DFT results

| Compound | Symmetry | Case | Method | Result |
|---|---|---|---|---|
| CdSrGe | Pnma, #62 | hole carriers | HSE06 + spin-orbit coupling | Seebeck coefficient at 600 K and a carrier concentration of 1e+20 cm⁻³ -6 μV K⁻¹ |
| Pt2AuIn2 | P4/mbm | 197Au Mössbauer spectrum | DFT-r2SCAN | Au quadrupole splitting 2.41 mm/s; electric field gradient (EFG) Vzz at gold nuclei 22.8 ×10²¹ V/m²; EFG asymmetry parameter η at the Au site 0.00 |